First-principles data

* EuTe(001) surface [Fm-3m], 15.9 Å film: MACE-MPA-0 (machine-learned potential) specific surface energy 0.33 J/m^2
* δ-AuSn [P63/mmc]: DFT-LDA D(E) averaged from about 0.2 eV below to about 0.2 eV above EF 0.314 states/eV per atom, mean Fermi speed 11.69 10⁵ m/s
* ScInGa2B4N8 [C2]: HSE06 hybrid DFT (remark: doubtful: it includes the strain energy of another functional's geometry) mixing enthalpy with respect to I-4 InGaB2N4 and I-4 ScGaB2N4 4.084 meV per atom
* NbS2 [P6_3/mmc], substitutional Ta on the Nb site (TaNb), 1 in 8: PBE+D3(BJ) (remark: doubtful: the cells may differ in a second way, such as a distortion that only some of them made, so their differences needn't come from the stated change) D(E) averaged from about 0.4 eV below to about 0.4 eV above EF 0.654 states/eV per atom